DFT results

AlCo, thin film exposing the (110) face, about 10 Å thick by PBEsol → density of states within about 0.2 eV of the Fermi energy 0.596 states/eV per atom
1T-PtSe2 in P-3m1, sheet, 3 layers by r2SCAN (remark: doubtful) → density of states within about 0.2 eV of the Fermi energy 0.119 states/eV per atom
(110)-oriented CoNi surface in P4/mmm, 3.5 Å film by PBEsol → density of states within about 0.2 eV of the Fermi energy 1.577 states/eV per atom, electron spin polarization in an energy window around EF -78.08 %, largest single-site spin moment (m_max) 1.878 Bohr magnetons
AgGaSeTe in P3m1 by LDA → density of states within about 0.2 eV of the Fermi energy 0.373 states/eV per atom, average vF 6.508 10⁵ m/s
MgSn, thin film exposing the (100) face, about 11 Å thick (on the ordered crystal's own axes), with Ca for the outermost Mg by PBE+SOC (remark: doubtful) → density of states within about 0.2 eV of the Fermi energy 0.489 states/eV per atom
InNiPdSb, thin film exposing the (100) face, about 7 Å thick (on the ordered crystal's own axes), with Au for the outermost In by r2SCAN → density of states within about 0.2 eV of the Fermi energy 0.594 states/eV per atom
(10-10)-oriented MoN2V surface in P-3m1, 9.6 Å film by PBE → density of states within about 0.2 eV of the Fermi energy 0.502 states/eV per atom
(010)-oriented O4RuV surface in P2_1/c, 4.8 Å film by r2SCAN → density of states within about 0.2 eV of the Fermi energy 0.707 states/eV per atom
(001)-oriented GeSiTi surface in C2/c, 8.6 Å film by r2SCAN+rVV10 → density of states within about 0.2 eV of the Fermi energy 0.801 states/eV per atom
(11-20)-oriented CN2Nb2W surface in P3m1, 5.9 Å film by r2SCAN → density of states within about 0.2 eV of the Fermi energy 0.572 states/eV per atom
B2Zr, thin film exposing the (11-20) face, about 8 Å thick, with Ti for the outermost Zr by WC → density of states within about 0.2 eV of the Fermi energy 0.451 states/eV per atom
(100)-oriented Li2Sn5 surface in P4/mbm, 5.1 Å film by r2SCAN → density of states within about 0.2 eV of the Fermi energy 0.393 states/eV per atom